Calculated properties

formula; space group; system; theory; result
monoclinic hafnium oxide; P21/c; complex formed by tungsten at the hafnium position and the oxygen vacancy, charge -1, spin 3/2, on the O site with 3 Hf at a mean 2.08 Å, about C1 symmetry, nucleus: O with 3 Hf at 2.08 to 2.14 Å, 2.82 Å from the atom with the most spin; PBEsol on HSE06 geometries; "Fermi contact hyperfine coupling a_iso of ¹⁷O -5.35 MHz; ¹⁷O anisotropic HFCC A_aniso (A∥ = A_iso + 2A_aniso) -1.03 MHz; CQ(¹⁷O) 1.36 MHz; net spin within the atom's Voronoi cell 0.031 electrons"
alpha-Al2O3; R-3c; interstitial Mo, charge +1, spin 1/2, about Ci symmetry, nucleus: O with 4 Al at 1.88 to 2.14 Å and 1 Mo at 2.12 Å, 2.12 Å from the atom with the most spin, mean of 2 alike; HSE06; "Fermi contact hyperfine coupling a_iso of ¹⁷O 1.63 MHz; ¹⁷O anisotropic HFCC A_aniso (A∥ = A_iso + 2A_aniso) -3.91 MHz; CQ(¹⁷O) 1.69 MHz; EFG asymmetry (Vxx − Vyy)/Vzz 0.75; net spin within the atom's Voronoi cell 0.034 electrons; integrated p spin density inside the atomic PAW sphere 0.009 electrons"